O6Si3Sn (R3), ordered R3 structure with 54% unlike-atom pairs | r2SCAN+rVV10 | average volume per atom: 11.9 A^3/atom
Co9GaSc2 (P4/mmm) | PBEsol+DMFT | maximum dynamically screened moment of a d shell in the paramagnetic state: 0.972 μB | maximum instantaneous local moment of a d shell: 1.631 μB | quasi-particle mass in units of the bare band mass: 2.168
O6Pb2RuTa (P4/mmm), (110) in-plane biaxial strain of +2% | PBEsol+DMFT | maximum dynamically screened moment of a d shell in the paramagnetic state: 0.542 μB | maximum instantaneous local moment of a d shell: 1.347 μB | quasi-particle mass in units of the bare band mass: 1.801
MnRu3 (Pmmn), (001) in-plane biaxial strain of +2.4% | r²SCAN | average volume per atom: 13.3 A^3/atom